{"formula": "NbTa₄TiC₆", "sg": "P3m1, trigonal", "xc": "rSCAN", "volume [Å³/atom]": 11}
{"formula": "Sr2Fe2OSe2F2", "sg": "I4/mmm", "case": "at 12 GPa", "xc": "HSE06", "largest spin moment on one atom [μB]": 3.457}
{"formula": "K3Br2ClF6", "sg": "C2/m", "xc": "PBEsol", "density [g/cm³]": 2.501, "mean distance to the nearest neighbour [Å]": 2.123, "lattice constant a [Å]": 7.464, "lattice constant b [Å]": 12.91, "lattice constant c [Å]": 6.353, "β of the conventional cell [°]": 112.3}
{"formula": "PbOsNbLi", "sg": "F4̄3m, cubic", "xc": "RPA@r²SCAN", "formation energy [eV/atom]": 0.0}
{"formula": "Al₃Ni₂Pt", "sg": "P4/mmm, tetragonal", "xc": "LDA", "formation energy [eV/atom]": -0.8}
{"formula": "PtZnTiMg", "sg": "F4̄3m, cubic", "xc": "AM05", "remark": "doubtful: it includes the strain energy of another functional's geometry", "formation energy [eV/atom]": -0.6}
{"formula": "Mg₂SbN", "sg": "R3̄m, rhombohedral", "xc": "r²SCAN+SOC", "formation energy [eV/atom]": -0.7}
{"formula": "CsKPt3Se4", "sg": "Fmm2", "xc": "HSE06", "density [g/cm³]": 6.578, "mean distance to the nearest neighbour [Å]": 2.744, "lattice constant a [Å]": 6.628, "lattice constant b [Å]": 11.30, "lattice constant c [Å]": 14.47, "mean distance from K to its 15 nearest neighbours [Å]": 3.843}